First-principles data

Compound & Symmetry & System & Theory & Remark & Result \\
\hline
tungsten (W) & Im$\bar{3}$m, #229 & step running along the [1$\bar{1}$0] direction on the (110) facet, unreconstructed, monatomic step, from vicinal (9 9 $\bar{2}$), terrace width 14.2 Å & r2SCAN+rVV10 on rescaled PBEsol geometries & such dipoles came out smaller than the few measured ones & step dipole moment per period (positive if it lowers the work function) 0.389 D \\
reaction TiF* → Ti* + F* on Si-terminated C54-TiSi2(111) precovered with 8.8 Si per nm² & - & surface cell area 1.36 nm² & rev-vdW-DF2 & this method missed its lab check on clean surfaces' barriers; the surface itself rearranges; no saddle was found on the path & energy of the proposed path's top above the adsorbed reactant 0.90 eV; energy of the proposed path's top above the separately adsorbed products 0.19 eV; energy of the proposed path's top less that on the clean surface, both relative to the gas -0.27 eV \\
the gas-phase ion-pair formation e⁻ + Si(OMe)3(OPh) → Si(OMe)2(OPh)⁺ + OCH3⁻ + e⁻ & - & - & ωB97M-V//ωB97X-D3(BJ) & not checked against measurements & thermochemical threshold energy at 0 K 9.94 eV \\
cubic diamond (C) & - & Mn on C's site, charge -1, no free-carrier scattering, 1e20 defects/cm³ & PBEsol (partly with r2SCAN force constants) + T-matrix and Boltzmann transport & the same calculation in r2SCAN missed its lab check on dopants that give free carriers; from a small supercell, whose images affect the defect strongly & lattice thermal conductivity at 200 K 1060 W/(m K); lattice thermal conductivity at 400 K 515 W/(m K); lattice thermal conductivity at 600 K 432 W/(m K) \\
GaP & F-43m & perfect screw dislocation, Burgers vector 1/2⟨110⟩, line along ⟨110⟩, core structure: glide set, reconstructed with a double period, dipole array with cores 19 Å apart & r2SCAN & this method missed its lab check; the lowest core is split in two, so its energy depends on the cell & core energy above that of the lowest structure in r2SCAN 0.011 eV/Å \\
YZnGa & P6$_3$/mmc, #194 & geometry optimized at the r²SCAN level & LAK & - & ballistic conductance per area (across the (0001) plane) 0.254 ×10¹⁵ S/m²; ballistic conductance per area (across the (10-10) plane) 0.377 ×10¹⁵ S/m²; ballistic conductance per area (across the (11-20) plane) 0.389 ×10¹⁵ S/m²; ballistic conductance per area (across the (10-11) plane) 0.383 ×10¹⁵ S/m² \\
gaseous AuBr2 & - & name: gold dibromide & ωB97X-D3(BJ) & - & zero-point energy 0.040 eV \\
single added Al atom in borophosphosilicate glass of composition B:P:Si = 3:2:14 & - & defect charge +2, E$_F$ at mid-gap, mean over cells (lowest-energy site in each) & r2SCAN & not checked against measurements; the glass is a bond-switching model; an electronic state is unsure; charge or spin leaves the guest in some cells & solution energy (against bulk Al) 0.91 eV; solution energy (against a free Al atom) -2.68 eV \\
Gd_Al substitutional defect at the 180° DW on (21$\bar{3}$0) in wz-AlN & - & IDB* with kinks 2.5 u.c. apart, migration step = shift of the existing kinks, q = 0, A$_{wall}$ = 82 Å² per defect & r2SCAN on r2SCAN+rVV10 geometries & not checked against measurements; a deeper place may be missing & binding energy to the wall (positive if they attract) 0.058 eV \\
clean monoclinic HfO$_2$($\bar{1}$11) slab & - & N atom (bonded to 3 H, and to Hf of the surface; donating an H bond to O) of intact adsorbed NH3, adsorbed at a surface density of 0.76 × 10¹⁴ per cm² & r2SCAN+rVV10 & - & shortest bond length N-H 1.01 Å; longest bond length N-H 1.03 Å; bond length N-Hf (to the surface) 2.34 Å; hydrogen-bond length from H to its acceptor (donated to O) 2.21 Å; height above the adsorbate-free surface's top heavy atom 1.2 Å \\
gas-phase reaction Rh(iPr-amd)3 → Rh(iPr-amd)2 + iPr-amd & - & iPr-amd: N,N'-diisopropylacetamidinato & ωB97M-V//PBE0-D3(BJ) & not checked against measurements & bond dissociation enthalpy at 298 K 279.0 kJ/mol; Gibbs energy of reaction at 298 K and 1 bar 199 kJ/mol; Gibbs energy of reaction at 500 K and 1 bar 144 kJ/mol; Gibbs energy of reaction at 700 K and 1 bar 89 kJ/mol \\
gas-phase reaction Si(NHtBu)(NMe2)3 → Si(NH2)(NMe2)3 + Me2C=CH2 & - & - & ωB97M(2)//PBE0-D3(BJ) & not checked against measurements & reaction enthalpy at 298 K 64.7 kJ/mol \\
Al(CH$_3$CH(CH$_2$)CH$_3$)F$_2$ adsorbate on CoAl(110) with mixed Al/Co termination & - & - & RPBE//rev-vdW-DF2 & the same calculation in rev-vdW-DF2 missed its lab check & adsorption energy (negative if bound) -0.73 eV; formation energy (against Al(s), CH4(g), HF(g) and H2(g)) -0.13 eV \\
clean Ru(0001) & - & C atom (bonded to 2 H and C, and to 2 Ru of the surface; one of 2 alike) of intact adsorbed C2H4, adsorbed at a surface density of 0.99 × 10¹⁴ per cm² & RPBE ΔSCF on r2SCAN+rVV10 geometries & not checked against measurements & core-level C 1s binding-energy shift (relative to C bonded to 2 H and C in gaseous C2H4, after adding the adsorbate-free surface's work function) -1.61 eV \\
amorphous mixed oxide of indium, gallium and zinc in the atomic proportions 1:2:1 & - & O atom (neighbours Ga at 1.89 Å (which has 5 O), In at 2.10 Å (5 O), In at 2.18 Å (6 O)), defect-free, melt-quenched sample 2, broadened by 1 eV, energy scale aligned to the experimental peak of ZnO & r2SCAN with a full core hole & such values missed their lab check; a learned potential made the glass & onset of the O K-edge absorption (where the cross-section reaches 0.25 Mb) 531.29 eV; centroid of the O K-edge absorption (over 528 to 548 eV) 538.63 eV; peak energy of the O K-edge absorption (1st of 3 peaks) 533.6 eV; peak energy of the O K-edge absorption (2nd of 3 peaks) 535.8 eV; peak energy of the O K-edge absorption (3rd of 3 peaks) 541.7 eV \\
silicon (Si) & - & silicon–boron complex ($\mathrm{Si_{i}}$–$\mathrm{B_{Si}}$), lowest formation energy configuration for each q & DD-r2SCAN & - & lowest principal value of the elastic dipole (positive if it expands the crystal) (charge +1, Fermi level at the valence band top) -3.9 eV; middle principal value of the elastic dipole (positive if it expands the crystal) (charge +1, Fermi level at the valence band top) -1.2 eV; highest principal value of the elastic dipole (positive if it expands the crystal) (charge +1, Fermi level at the valence band top) -1.2 eV \\